DFT results

rev-vdW-DF2 predicts that AlH(CH3) adsorbed on Al-terminated γ-TiAl(110) precovered with 3.7 CH3CH(CH3)O per nm² (1.37 nm² cell) (remark: the layer rearranges into a higher form than its reference, and a lower one may exist; the search may have missed a lower arrangement of the layer) has a shortest bond from adsorbate Al to surface Al of 2.66 Å, a shortest bond from adsorbate Al to surface Ti of 2.77 Å, a shortest bond from adsorbate H to surface Ti of 1.87 Å, a Al-C bond length within the adsorbate of 1.99 Å, a C-H bond length within the adsorbate of 1.10 Å and a Al-H bond length within the adsorbate of 1.87 Å.
rev-vdW-DF2 predicts that AlH(CH3)2 adsorbed on Al-terminated RuAl(100) precovered with 1.9 chd per nm² (1.61 nm² cell, chd: 1,3-cyclohexadiene) has a shortest bond from adsorbate Al to surface Al of 2.59 Å, a shortest bond from adsorbate Al to surface Ru of 2.65 Å, a shortest bond from adsorbate C to surface Al of 2.34 Å, a shortest bond from adsorbate H to surface Al of 1.75 Å, a longest Al-C bond length within the adsorbate of 2.08 Å and a Al-H bond length within the adsorbate of 1.76 Å.
rev-vdW-DF2 gives AlHI2 adsorbate on NiAl(100), Al-terminated a shortest bond from adsorbate Al to surface Al of 2.54 Å, a shortest bond from adsorbate I to surface Al of 2.73 Å, a Al-H bond length within the adsorbate of 1.59 Å and a Al-I bond length within the adsorbate of 2.77 Å.
rev-vdW-DF2 gives Al(CH3CH(CH2)CH3)2Cp adsorbed on Al-terminated D023-ZrAl3(110) (remark: some starts fell apart, so it may be short-lived) a shortest bond from adsorbate Al to surface Al of 2.88 Å, a shortest bond from adsorbate Al to surface Zr of 3.10 Å, a shortest bond from adsorbate C to surface Al of 2.33 Å, a longest Al-C bond length within the adsorbate of 2.51 Å and a longest C-C bond length within the adsorbate of 1.55 Å.